Computed values

Compound  Space group  System  Method  Remark  Result
monoclinic HfO2  P21/c  In on Hf's site next to interstitial Li, charge -1, spin 1/2, about C1 symmetry, nucleus: Hf with 7 O at 2.07 to 2.24 Å and 1 Li at 2.53 Å, with the most spin  PBEsol on HSE06 geometries  this charge is never the stable one  integrated spin magnetization in the atom's Voronoi volume 0.236 electrons
gaseous CoCl2(OH)  -  name: dichloro(hydroxo)cobalt  binary-encounter-Bethe (BEB) theory on Hartree-Fock orbitals with an ωB97M-V threshold  not checked against measurements  total electron-impact ionization cross section at 12 eV 0.0113 Å²
perovskite CaTiO₃:Ce (1 Ce_Ti per 8 f.u.)  -  cell and ions fully relaxed at 0 GPa, P1  r2SCAN+rVV10  not checked against measurements  ECoN(Ti) 5.5; largest deviation of Ti from its ideal lattice site 0.15 Å; mean Ce–X distance (X = bonded atom) 2.184 Å; shortest nearest-neighbour bond length at Ce sites 2.170 Å; ECoN(Ce) 6; largest deviation of Ce from its ideal lattice site 0.05 Å
bare In0.5Ga0.5As(110)  -  O atom (bonded to H and C, and to Ga of the surface) of intact adsorbed iPrOH, coverage 0.69 per nm²  r2SCAN+rVV10  the alloy is an ordered stand-in  d(O–H) 0.98 Å; d(O–C) 1.46 Å; length of the O-Ga bond to the substrate 2.06 Å; Δz above the uppermost heavy atom of the adsorbate-free surface 0.9 Å
oxidation in aqueous solution of the Si-Si bond in SiF₂-Si on an edge of a ten-silicon-atom cage capped with H, mimicking a (100) face, by H₂O₂ together with NH₃  -  3 additional explicit water molecules, 1 M preassociated etchant, stepwise oxidation  ωB97M-V/SMD//B3LYP-D4  this method missed its lab check  ΔG of the reactant complex vs. separated reactants (25 °C) 29.5 kJ/mol; G_rel of the 1st TS (Si–O formation with 2-fold H transfer, 25 °C, separated reactants as reference) 29.7 kJ/mol; ΔGIM relative to the sum of the isolated reactants (adduct intermediate, T = 25 °C) -12.2 kJ/mol; TS2 free energy at 25 °C referenced to infinitely separated reactants (Si-O bond making, Si-Si and O-O bond breaking) 4.5 kJ/mol; G(product complex) − G(separated reactants) at 25 °C -539.8 kJ/mol
SiH₃SiH₂SiH₂ adsorbed on the Si-terminated NbSi₂(101̄2) surface pre-covered by 5.2 I nm⁻²  -  surface cell area 1.53 nm²  rev-vdW-DF2  the layer rearranges into a higher form than its reference, and a lower one may exist  q_Bader(ads) -0.11 e; work function shift upon adsorption 0.08 eV; largest harmonic frequency of the adsorbed species 2174 cm^-1
RuTi  Pm3̄m, #221  Li diffusing by the vacancy mechanism, Ru-site substitutional–vacancy pair, vacancy also on the Ru site  RPBE on r2SCAN geometries  not checked against measurements  vacancy–solute binding energy, positive for attraction 0.02 eV
HfSiO4  I41/amd  F on O's site next to Si on Hf's site, charge 0, spin 1/2, about C1 symmetry, nucleus: O with 1 Si at 1.60 Å and 1 Hf at 2.15 Å, 2.45 Å from the atom with the most spin  PBEsol on HSE06 geometries  -  isotropic hyperfine parameter a for ¹⁷O -84.8 MHz; ¹⁷O dipolar hyperfine coupling T (A∥ = a_iso + 2T) -8.10 MHz; ¹⁷O nuclear quadrupole coupling e²Qq/h 2.44 MHz; integrated spin magnetization in the atom's Voronoi volume 0.069 electrons
La–Pb pair (neutral atoms, isolated)  -  ΔE = E_pair − ΣE_atom, lowest electronic state identified  scalar-relativistic r2SCAN  not checked against measurements  interatomic potential energy U(r) at r = 0.4 Å 9612.5 eV; interatomic potential energy U(r) at r = 0.45 Å 6765.7 eV; interatomic potential energy U(r) at r = 0.5 Å 4914.4 eV; interatomic potential energy U(r) at r = 0.6 Å 2706.8 eV; interatomic potential energy U(r) at r = 0.7 Å 1568.8 eV; interatomic potential energy U(r) at r = 0.8 Å 959.8 eV
(101) surface of α-cristobalite SiO₂ with a single-silanol density of 4.9 nm⁻²  -  surface O atom (bonded to Si, and to Sb of the adsorbate; 0.3 Å below the adsorbate-free surface's top heavy atom) beside the adsorbed product of the step O-SbCl2* + H → O-SbCl* + HCl (earlier: SbCl3 binds at O-H and loses Cl as HCl), surface concentration Γ = 0.61 nm⁻²  PBEsol ΔSCF on r2SCAN+rVV10 geometries  its lab check passed, but had no case like this; the product may have lower forms; less sure, as electrons probably drifted into a level that the hole pulls down  O 1s binding energy (referenced to the vacuum level of the adsorbate-free surface, calibrated to one measured line) 537.22 eV; EB(O 1s) − EB(substrate O 1s) -0.72 eV
4H-SiC  -  B-Mg pair (B_Si–Mg_Si), 4H polytype, charge -1, C1 symmetry, atom: the defect's B, with 4 C as neighbours  r²SCAN  the ground state's spin is unsure  largest principal self-force constant with all other atoms frozen 18.2 eV/Å²; on-site force constant along the intermediate principal axis (all other atoms fixed) 15.2 eV/Å²; minimum principal value of the onsite force-constant tensor Φii (all other atoms clamped) 11.4 eV/Å²
a-InGaZnO (In:Ga:Zn = 1:4:1)  -  Ga atom (bonded to 4 O; 2.75 Å from the defect) at an O vacancy holding one H (charge +1; as H on metal; the missing O was bonded to 1 In, 1 Ga and 1 Zn; nearest metals Ga at 2.1 Å, Zn at 2.1 Å, In at 2.7 Å, Ga at 2.7 Å and Zn at 3.1 Å)  r²SCAN  such values missed their lab check; a learned potential made the glass; the sign means little, as η is near 1  ⁷¹Ga QCC (C_Q) -10.2 MHz; EFG asymmetry parameter η 0.99
Co  P6₃/mmc, #194  He interstitial defect, ferromagnetic, energetically preferred site, He with 3 Co neighbors  RPBE  -  partial charge on helium from Bader analysis -0.13 e; helium atomic volume V from Bader partitioning 3.4 Å³; atomic magnetic moment of helium 0.02 μB; change in total magnetic moment relative to the perfect crystal -0.3 μB
c-Si  -  Sn-Ni pair (Sn_Si–Niᵢ), charge +1, spin 1/2, about Cs symmetry, nucleus: Si with 4 Si at 2.34 to 2.36 Å, 4.57 Å from the atom with the most spin, mean of 2 alike  PBEsol on HSE06 geometries  sensitive to the k-mesh; the isotropic part lacks core polarization  ²⁹Si isotropic hyperfine coupling constant -1.90 MHz; anisotropic ²⁹Si hyperfine constant b (A∥ = a + 2b) -2.23 MHz
cubic GaAs  -  Si-vacancy pair (Si_Ga–V_Ga), defect charge 0, Cs point symmetry  r²SCAN  the ground state's spin is unsure  average distance between the defect Si and its 4 neighbouring As atoms in a supercell of 64 lattice sites sampled at a single k-point 2.400 Å; net integrated spin magnetization 2 μB
the reaction TiF4* + H* → TiF3* + HF* on Si-terminated C54-TiSi2(111) precovered with 17.6 H per nm²  -  1.36 nm² cell  harmonic transition-state theory on r2SCAN+rVV10//rev-vdW-DF2  the same calculation in rev-vdW-DF2 missed its lab check on clean surfaces' barriers; the surface itself rearranges; the layer has a lower arrangement that the search missed; the barrier may be too high, as the path starts above the reactants' lowest state; the layer rearranges into a higher form than its reference, and a lower one may exist; the search may have missed a lower arrangement of the layer; may include a further rebuilding of the surface; a lower path, on which other bonds change too, may exist; the barrier may be too low, as DFT didn't follow the whole path; may be too fast, as any rise to the separated fragments isn't counted  lg(kf/s⁻¹) at 200 °C, site-normalised, unit coverages -19.0; lg(kf/s⁻¹) at 300 °C, site-normalised, unit coverages -13.7; lg(kf/s⁻¹) at 400 °C, site-normalised, unit coverages -9.9